Computed values

With HSE06+D3(BJ), we obtain for a two-dimensional (2D) nanosheet of monoclinic ordered W$_{0.2}$Mo$_{0.8}$S$_2$ (Cm) (2 ML) (remark: doubtful) an IP of 5.89 eV.